- TiN (001)/quartz-structured SiO$_{2}$ (0001) interface: r²SCAN+rVV10 spacing 2.95 Å
- Al (111)/LiF (001) interface: r²SCAN+rVV10 spacing 2.39 Å
- Ru(0001) on Li2O(111) (antifluorite structure): r²SCAN+rVV10 spacing 2.66 Å
- Sn (100)/Li$_{2}$O (111) interface: r²SCAN+rVV10 spacing 2.84 Å
- Rh (001)/tetragonal zirconia-structured HfO$_{2}$ (001) interface: r²SCAN+rVV10 spacing 1.71 Å
- Pd (001)/ZrSiO$_{4}$ (101) interface: r²SCAN+rVV10 spacing 2.09 Å
- CoAl(110) on Al2O3(11−20) (corundum structure): r²SCAN+rVV10 spacing 1.71 Å
- Nb (110)/KBr (001) interface: r²SCAN+rVV10 spacing 2.30 Å